Relaxed structures from a DFT study of these cases:
- bulk polar (Pca21) Hf0.5Zr0.5O2; ordered alloy, stress-free
- bulk fcc Ir; stress-free
- a shorted capacitor of polar (Pca21) Hf0.5Zr0.5O2 (111) between Ir(111) electrodes; 6 cation planes thick, ordered alloy, fcc Ir strained to fit the film, abrupt single-domain model

They can include metastable forms, forms that only their symmetry keeps from distorting, and reference structures, such as a clean host or a free molecule. Many lattices were held, and may come from another functional. Learned potentials proposed many of the starting structures, and made any amorphous part.

A periodic stack of film and electrode (12 Hf, 35 Ir, 47 O and 12 Zr atoms), relaxed in r2SCAN+rVV10 with its third lattice vector free:
106
Lattice="-3.4862 6.227 0 -7.2698 0 0 -3.5519 -1.5209 29.1604" pbc="T T T"
Hf -9.058 3.313 0.16
O -3.223 1.929 0.576
O -5.181 5.674 0.617
O -9.207 5.376 0.715
O -7.228 2.957 1.093
O -4.883 3.533 1.934
O -3.693 0.01 2.115
O -9.368 3.333 2.321
O -5.831 1.119 2.746
Hf -3.736 2.017 2.662
Hf -5.46 5.268 2.85
Zr -8.939 5.313 2.936
Zr -7.443 2.259 2.95
O -1.806 1.111 3.488
O -7.132 4.187 3.506
O -3.562 5.139 3.699
O -4.258 2.454 4.586
O -8.403 5.821 4.925
O -7.052 2.192 5.079
O -5.613 5.384 5.113
O -9.206 3.308 5.527
Hf -7.241 4.209 5.708
Zr -3.747 4.264 5.708
Zr -1.661 1.189 5.817
Hf -5.388 1.272 5.967
O -7.212 0.032 6.351
O -5.423 3.377 6.669
O -3.451 0.985 6.765
O -7.832 4.644 7.565
O -8.344 1.762 7.789
O -10.538 4.26 7.903
O -5.6 1.241 8.074
O -5.429 5.437 8.528
Hf -7.279 0.055 8.588
Zr -3.757 0.123 8.734
Zr -5.134 3.327 8.793
Hf -8.901 3.383 8.906
O -3.407 2.14 9.319
O -8.986 5.472 9.647
O -6.946 3.145 9.706
O -7.866 0.572 10.462
O -4.494 3.936 10.707
O -3.284 0.112 10.869
O -9.07 3.361 11.038
O -5.425 1.322 11.479
Hf -3.483 2.173 11.517
Zr -7.257 2.221 11.647
Zr -8.608 5.409 11.755
Hf -5.091 5.493 11.886
O -6.831 4.24 12.3
O -9.025 1.36 12.597
O -10.412 5.384 12.684
O -4.18 2.856 13.261
O -4.378 -0.155 13.651
O -6.847 2.216 13.789
O -1.768 -0.707 14.059
O -8.868 3.575 14.276
Hf -6.986 4.31 14.494
Hf -5.123 1.409 14.649
Zr -10.734 4.295 14.649
Zr -8.567 1.313 14.705
O -6.707 0.159 15.231
O -10.485 1.762 15.334
O -5.304 3.404 15.394
Ir -6.123 0.569 17.279
Ir -7.547 5.03 17.325
Ir -8.702 -0.281 17.43
Ir -10.692 1.499 17.373
Ir -8.118 2.406 17.377
Ir -5.492 3.305 17.416
Ir -10.134 4.176 17.445
Ir -4.536 0.321 19.51
Ir -6.559 2.078 19.536
Ir -7.152 -0.571 19.613
Ir -9.181 1.215 19.583
Ir -11.227 2.972 19.569
Ir -8.586 3.892 19.612
Ir -5.999 4.756 19.576
Ir -5.597 -0.853 21.799
Ir -10.256 0.032 21.79
Ir -7.622 0.933 21.786
Ir -5.011 1.81 21.783
Ir -9.662 2.696 21.797
Ir -7.041 3.59 21.793
Ir -11.696 4.477 21.787
Ir -4.045 -1.135 24.006
Ir -8.693 -0.247 23.959
Ir -6.078 0.649 24.042
Ir -10.749 1.52 24.032
Ir -8.111 2.42 23.986
Ir -5.498 3.287 24.03
Ir -10.174 4.193 24.003
Ir -9.14 1.243 26.145
Ir -7.171 -0.549 26.205
Ir -4.535 0.332 26.198
Ir -11.173 3.018 26.23
Ir -8.614 3.917 26.168
Ir -13.22 4.801 26.161
Ir -6.608 2.141 26.263
O -4.553 0.242 28.238
O -7.064 2.569 28.347
O -10.887 2.897 28.326
Hf -3.566 -1.492 28.656
O -9.206 -0.114 28.928
Zr -7.534 -1.308 28.992
Zr -9.099 1.941 29.013
